Computed values

a free-standing (111) film of 5 cation layers cut from monoclinic (P21/c) HfO2, with 1 × (O replaced by 2 Cl) on each face per 49 Å² cell
functional: r2SCAN+rVV10
remark: not checked against measurements
effective coordination number (ECoN) of cation layer 1, counted from the surface (average of the two surfaces): 5.9
effective coordination number (ECoN) of cation layer 2, counted from the surface (average of the two surfaces): 6.7
effective coordination number (ECoN) of cation layer 3, counted from the surface (average of the two surfaces): 6.7

m-ZrO$_{2}$ (111) slab in vacuum (P21/c, 4 cation layers), uncovered surfaces
functional: r2SCAN+rVV10
remark: not checked against measurements
effective coordination number (ECoN) of cation layer 1, counted from the surface (average of the two surfaces): 5.5
effective coordination number (ECoN) of cation layer 2, counted from the surface (average of the two surfaces): 6.7

polar o-phase (Pca21) Hf$_{0.5}$Zr$_{0.5}$O$_{2}$ (011) film with 6 layers of metal ions and vacuum on both sides, polar axis along c, alternating Hf and Zr planes, clean surfaces
functional: r2SCAN+rVV10
remark: not checked against measurements; it may have no barrier to the lower form; only metastable
ECoN in cation layer 1 (numbered from the positive face of the polarization): 5.1
ECoN in cation layer 2 (numbered from the positive face of the polarization): 6.3
ECoN in cation layer 3 (numbered from the positive face of the polarization): 6.6
ECoN in cation layer 4 (numbered from the positive face of the polarization): 6.6
ECoN in cation layer 5 (numbered from the positive face of the polarization): 6.3
ECoN in cation layer 6 (numbered from the positive face of the polarization): 5.2